Crystal, System, Functional, net Bader charge on the Ni atom [e], Total ligand charge from Bader analysis [e], Outward movement of the Ni atom [Å], Minimum Ni-surface bond length [Å], "CN of Ni to the surface (remaining bonds, excluding ligands)"
NiCl2(10-14), "top Ni atom (originally bonded to 5 Cl) carrying 2 CF3COO (the surface has 2 Cl fewer), 1.44 nm² cell", r2SCAN+rVV10, 1.23, -1.39, 0.08, 2.33, 3